Simulation summary

compound, symmetry, case, theory, hole mass (harmonic mean over directions) [m_e]
Rb2AgBiCl6, Fm-3m, on the lattice of Cs2AgBiCl6, PBEsol, 0.391